DFT results

Calculations on In(101) on YBO3(100) with r²SCAN+rVV10 (remark: this method failed a lab check: work of separation) yield a work per unit area to separate the interface into two free surfaces of 0.83 J/m².

Calculations on the Ir(001)–MgO(110) (rock salt structure) interface with r²SCAN+rVV10 (remark: this method failed a lab check: a work of adhesion's change between two substrates) yield a reversible work per unit area to separate the interface into two free surfaces of 2.17 J/m², a W_adh (upper limit 2 × metal surface energy) of 2.17 J/m² and a contact angle (CA) of 113 °.